Calculated properties

* Ba3CdCo2O6 (space group C2), temperature: 500, grain: 50: r²SCAN+U (remark: without scattering by spins) lattice thermal conductivity along the most conductive direction at 500 K (BTE, r2SCAN+U) 1.34 W/m-K, r2SCAN+U BTE mean phonon thermal conductivity at 500 K neglecting phonon-isotope scattering 1.16 W/m-K, κ<sub>L</sub> along a at 500 K (BTE, r2SCAN+U) 1.20 W/m-K, lattice thermal conductivity along the b axis at 500 K (BTE, r2SCAN+U) 0.98 W/m-K, κ<sub>ph</sub> ∥ c (500 K, BTE, r2SCAN with Hubbard U) 1.31 W/m-K